DFT results

formula	space group	case	functional	remark	result	expt.
Au1 In3 Sr2	#8	-	r2SCAN	-	volume 28 Å³/atom	-
Ni6SbTe2	I4mm	-	r²SCAN+rVV10	-	plasma frequency along a 4.38 eV; plasma frequency along b 4.38 eV; plasma frequency along c 1.75 eV; highest plasma frequency of any direction 4.38 eV	-
Cd2SnGeP4	I-4	-	r²SCAN+rVV10	-	lattice thermal conductivity in its best direction at 300 K by the Boltzmann equation in r2SCAN 13.91 W/(m K); rise in the lattice thermal conductivity in r2SCAN with dispersion forces at 300 K with one isotope of each element 4.52 %	-
Ho3 N2	#164	(10-12) surface	r2SCAN	-	work function 2.5 eV	-
NiAs-type TiSb	-	-	r2SCAN	-	ratio of the second-greatest to the greatest of the three principal plasma energies 0.60; share of sunlight that a flat surface absorbs 52 %; transmittance of daylight through a film 10 nm thick 25 %; plasmonic quality −ε1/ε2 at 633 nm 0.00; reflectance at 633 nm 46 %; contrast of the reflectance between polarisations at 633 nm 5 points	-
Hg3SiS2F6	P-3m1	-	r²SCAN+rVV10	-	formation energy -2.0 eV/atom	-
Ag1 Te2	#205	-	r²SCAN+rVV10	-	magnetic moment 0.0 μB/atom	-
CuCd2BS4	I-4	temperature: 300, mass of: Cd, mass: 200.6	Boltzmann equation in r²SCAN, with Cd's mass set to 200.6	-	share of the lattice thermal conductivity that is tunnelling between modes at 300 K by the Boltzmann equation in r2SCAN, with one element's mass changed 3.00 %; share of the heat-carrying phonons' scattering that is by four-phonon collisions at 300 K by the Boltzmann equation in r2SCAN, with one element's mass changed 11.0 %; free path beyond which half of the heat is carried at 300 K by the Boltzmann equation in r2SCAN, with one element's mass changed 132.9 nm; lattice thermal conductivity along a at 300 K by the Boltzmann equation in r2SCAN, with one element's mass changed 3.77 W/(m K); lattice thermal conductivity along b at 300 K by the Boltzmann equation in r2SCAN, with one element's mass changed 3.77 W/(m K); lattice thermal conductivity along c at 300 K by the Boltzmann equation in r2SCAN, with one element's mass changed 2.65 W/(m K)	-
Hf1 O4 Zr1	#14	-	an optimally tuned hybrid (PBE-based, with a spin-orbit correction)	-	theoretical excess of the least direct gap over the band gap, by the optimally tuned hybrid 0.00 eV	-
LaSiBO5 stillwellite	#144	-	r²SCANh	-	theoretical band gap 6.7 eV	-
B1 Fe1 W1	#62	-	r2SCAN	-	bulk modulus 287 GPa	-
UIr2Ge2	P4/nmm	(113) surface	r2SCAN	-	work function 4.1 eV	-
La4Te3S	R-3m	-	LDA	-	density 6.77 g/cm³; energy above competing phases 14 meV/atom; states at Fermi level 0.59 per eV per atom	-
Ge1 Mo1 O4	#109	-	HSE06	the magnetic order is undecided	magnetic moment 0.3 μB/atom	-
Zr15VO32	P1	-	r²SCAN+U	-	theoretical band gap 1.7 eV	-
O9 Pr1 Ta3	#11	(102) surface	r2SCAN	-	surface energy 1.1 J/m2	-
C3 Cr1 Ho3	#63	-	r2SCAN	-	bulk modulus 129 GPa	-
Ba1 Cu2 K1 Te4	#107	-	r²SCAN+rVV10	-	magnetic moment 0.0 μB/atom	-
PrCoGe3	I4mm	-	r2SCAN	4f moments left out	magnetic moment 0.0 μB/atom	-
Ga4SbAs3	P-43m	-	strained cells' stresses (r²SCAN+rVV10)	-	longitudinal modulus, as AMSET was given it 127 GPa	-
As3 Sc4 Se1	#65	-	r2SCAN	-	formation energy -1.7 eV/atom	-
NaGaSi2O6	C2/c	-	HSE06	-	theoretical least direct gap 6.50 eV; theoretical band gap with spin-orbit coupling 6.41 eV; density 3.86 g/cm³; energy above competing phases 11 meV/atom	-
Al1 Fe7	#229	-	r2SCAN	-	magnetic moment 2.2 μB/atom	-
Ba2 Br1 N2	#15	-	r2SCAN	-	density 5.08 g/cm³; energy above competing phases -54 meV/atom; cohesive energy 4.32 eV/atom; states at Fermi level 0.35 per eV per atom	-
orthorhombic MgSiN2	-	-	HSE06	-	theoretical band gap 5.5 eV	band gap 5.6 eV (X-ray emission and absorption)
Cu2 La2 Tl1	#65	-	r2SCAN	-	magnetic moment 0.0 μB/atom	-
Ta7 W5	#123	-	r²SCAN with the coupling to phonons	-	Sommerfeld coefficient γ in r2SCAN 38.61 mJ/(mol K²)	-
Al4 O8 Ti1	#12	-	r2SCAN	-	lattice thermal conductivity along a at 600 K by the Boltzmann equation in r2SCAN 5.27 W/(m K); lattice thermal conductivity along b at 600 K by the Boltzmann equation in r2SCAN 14.28 W/(m K); lattice thermal conductivity along c at 600 K by the Boltzmann equation in r2SCAN 6.28 W/(m K); free path beyond which half of the heat is carried at 600 K by the Boltzmann equation in r2SCAN 9.8 nm; mean lattice thermal conductivity with one isotope of each element at 600 K by the Boltzmann equation in r2SCAN 8.77 W/(m K); share of the heat-carrying phonons' scattering that is by four-phonon collisions at 600 K by the Boltzmann equation in r2SCAN 11.5 %	-
Bi1 Lu1 Te3	#160	-	HSE06+D3	-	formation energy -0.9 eV/atom	-
Pb2OSe	C2/c	temperature: 300, grain: 20	Boltzmann equation in r²SCAN	-	mean width of the phonons, as a share of their frequency, at 300 K by the Boltzmann equation in r2SCAN 10.88 %	-
Cu1 In2 Tm1	#139	-	r2SCAN	-	formation energy -0.4 eV/atom	-
Ca6 Hf1 S8	#225	-	Slack's formula on r²SCAN's elastic constants	-	lattice thermal conductivity at 300 K by Slack's formula 7.7 W/(m K)	-